DFT (PBEsol) run on manganese monotelluride (space group No. 194), neutral native Mn interstitial, simulation box of 32 atoms (remark: not the ground state; doubtful: the result may have an error that comes from the set-up or the analysis) finished: largest on-site spin moment = 3.552 Bohr magnetons
DFT (PBEsol) run on AlBiFe2O6 (space group No. 146) finished: largest on-site spin moment = 3.642 Bohr magnetons
r2SCAN meta-GGA run on TiNi2AuZn2 (space group No. 99) (remark: doubtful) finished: largest on-site spin moment = 0.401 Bohr magnetons
DFT (PBE) run on MgZnO2 (space group R-3m), N substituting for O (next to 3 Mg and 3 Zn), 1 in 16 finished: largest on-site spin moment = 0.345 Bohr magnetons
DFT (PBE) run on manganese monosulfide (space group No. 166) finished: largest on-site spin moment = 3.994 Bohr magnetons; vs observed: MnS (α, Fm-3m): ordered moment = 5 μB (for Mn, low temperature, neutron diffraction)
PBE+D3(BJ) run on CeLaTe6 (space group No. 38), 2D slab, layer count 2 finished: largest on-site spin moment = 0.563 Bohr magnetons
DFT (PBEsol) run on gadolinium orthoaluminate (space group No. 12) finished: largest on-site spin moment = 6.776 Bohr magnetons; vs observed: GdAlO3 (Pnma): ordered moment = 6.1 μB (for Gd, below 0.83 of the Néel temperature, neutron diffraction)
r²SCAN+rVV10 run on ZnCr2O2Se2 (space group Cm) finished: largest on-site spin moment = 2.581 Bohr magnetons
r2SCAN meta-GGA run on libethenite (HCu2PO5) finished: largest on-site spin moment = 0.727 Bohr magnetons
r2SCAN meta-GGA run on InGa3Al2N6 (space group Pm), neutral Ga vacancy (site 1 of 3), 24-atom cell finished: largest on-site spin moment = 0.549 Bohr magnetons
DFT-LDA run on Sr2MgReO6 (space group No. 225) finished: largest on-site spin moment = 0.000 Bohr magnetons
HSE03 run on CrTiHfN3 (space group Imm2) finished: largest on-site spin moment = 3.041 Bohr magnetons